First-principles data

1. diamond cubic Si, point defect Se_Si, net magnetization 1 μB (q = +1), 0 μB (q = 0): HISS (remark: from an extrapolated curve; such barriers missed their lab check, and real ones can be far lower) classical capture barrier from the configuration-coordinate curves (electron capture at charge +1) 0.87 eV
2. Si2N2O [#36], point defect V_O, net magnetization 1 μB (q = -1), 0 μB (q = -2): DFT (r2SCAN) (remark: a lower electronic state was found; such barriers missed their lab check, and real ones can be far lower) classical capture barrier from the configuration-coordinate curves (electron capture at charge -1) 0.33 eV, Marcus capture barrier (electron capture at charge -1) 0.31 eV
3. 4H-SiC [#186], P_Si–H_i pair, hexagonal Si site, spin moment 1 μB in charge state +1 and 0 μB in charge state 0, metastable in charge state 0: DFT (r2SCAN) (remark: one charge is never the lowest (negative U); such barriers missed their lab check, and real ones can be far lower) classical capture barrier from the configuration-coordinate curves (electron capture at charge +1) 0.78 eV, Marcus capture barrier (electron capture at charge +1) 0.47 eV, classical capture barrier from the configuration-coordinate curves (hole capture at charge 0) 0.16 eV, Marcus capture barrier (hole capture at charge 0) 0.14 eV
4. monoclinic HfO2, point defect C_i, net magnetization 0 μB (q = +2), 1 μB (q = +1): DD-r2SCAN (remark: the host also self-traps holes; such barriers missed their lab check, and real ones can be far lower) classical capture barrier from the configuration-coordinate curves (hole capture at charge +1) 0.73 eV, Marcus capture barrier (hole capture at charge +1) 0.87 eV
5. α-Al2O3, point defect Ir_i, total magnetic moment 1 μB for q = 0 and 0 μB for q = -1, metastable configuration at q = 0: DD-r2SCAN (remark: one charge is never the lowest (negative U); such barriers missed their lab check, and real ones can be far lower) classical capture barrier from the configuration-coordinate curves (electron capture at charge 0) 1.84 eV, Marcus capture barrier (electron capture at charge 0) 0.55 eV
6. wurtzite GaN [#186], point defect Ag_Ga, total magnetic moment 1 μB for q = -1 and 0 μB for q = -2, metastable configuration at q = -1: DFT (r2SCAN) (remark: the carrier changes its orbital on the way; from an extrapolated curve; such barriers missed their lab check, and real ones can be far lower) classical capture barrier from the configuration-coordinate curves (hole capture at charge -2) 0.75 eV
7. wurtzite AlN, point defect Ni_Al, net magnetization 2 μB (q = -1), 1 μB (q = -2): HISS (remark: such barriers missed their lab check, and real ones can be far lower) classical capture barrier from the configuration-coordinate curves (electron capture at charge -1) 0.20 eV, Marcus capture barrier (electron capture at charge -1) 0.16 eV
8. monoclinic ZrO2 [#14], point defect Rh_Zr, total magnetic moment 1 μB for q = -4 and 0 μB for q = -5, metastable configuration at q = -4: DFT (r2SCAN) (remark: one charge is never the lowest (negative U); it has rearranged away from the named sites; a lower electronic state was found; one vibration describes it poorly; the carrier changes its orbital on the way; such barriers missed their lab check, and real ones can be far lower) classical capture barrier from the configuration-coordinate curves (electron capture at charge -4) 0.21 eV, Marcus capture barrier (electron capture at charge -4) 0.13 eV
9. beta-Si3N4, point defect Se_N, nitrogen site having 3 silicon neighbours, mean distance 1.73 Å, excess of spin-up over spin-down worth 1 μB at charge +2 and 0 μB at charge +1, charge +1 relaxed to a metastable form: DD-r2SCAN (remark: such barriers missed their lab check, and real ones can be far lower) classical capture barrier from the configuration-coordinate curves (hole capture at charge +1) 0.00 eV, Marcus capture barrier (hole capture at charge +1) 0.00 eV
10. zinc-blende SiGe [F-43m], Hg on Si's site, an ordered alloy, net spin 1 μB at charge -1 and 0 μB at charge -2: HISS (remark: such barriers missed their lab check, and real ones can be far lower) classical capture barrier from the configuration-coordinate curves (electron capture at charge -1) 0.24 eV, Marcus capture barrier (electron capture at charge -1) 0.28 eV, Marcus capture barrier (hole capture at charge -2) 0.60 eV
11. HfSiO4 [I41/amd], vacancy of O, net spin 1 μB at charge +1 and 0 μB at charge 0: HISS (remark: one charge is never the lowest (negative U); such barriers missed their lab check, and real ones can be far lower) classical capture barrier from the configuration-coordinate curves (electron capture at charge +1) 1.57 eV, Marcus capture barrier (electron capture at charge +1) 1.31 eV, classical capture barrier from the configuration-coordinate curves (hole capture at charge 0) 0.90 eV, Marcus capture barrier (hole capture at charge 0) 0.81 eV
12. InGaZnO4 [#10], H_i–O_i pair, cation-ordered cell, M = 1 μB at charge +2, M = 0 μB at charge +1, metastable structure in charge state +1: DD-r2SCAN (remark: the pair isn't bound at some charges; one vibration describes it poorly; such barriers missed their lab check, and real ones can be far lower) classical capture barrier from the configuration-coordinate curves (electron capture at charge +2) 0.72 eV